DFT results

KIrTe2 (P-3m1)
functional: PBEsol
B0: 50 GPa

Al2CInNO (R-3m, rhombohedral)
functional: PBEsol
B0: 172 GPa

Mg2SnGe2O8 (C2/m)
functional: PBEsol
B0: 147 GPa

CaCd2Pt4Y3 (C2, monoclinic)
functional: PBEsol
B0: 106 GPa

Si6TaZr2 (C222, orthorhombic)
functional: PBEsol
B0: 159 GPa

CaHfSb (P4/nmm, tetragonal)
functional: HSE06
B0: 66 GPa

AgTe2Y (R3m, rhombohedral)
functional: vdW-DF-cx
B0: 33 GPa

Se4V (P4/mcc, tetragonal)
functional: MACE-MPA-0 (machine-learned potential)
B0: 33 GPa

GaNb4Si (I422, tetragonal)
functional: PBEsol
B0: 193 GPa

CuMo2NbRu2 (P4mm, tetragonal)
functional: PET-OMat-S (machine-learned potential)
B0: 210 GPa

Al3Co2Ir (Cmmm, orthorhombic)
functional: PET-OMat-S (machine-learned potential)
B0: 189 GPa

BiInO7Y2 (Ama2, orthorhombic)
functional: PBEsol
B0: 152 GPa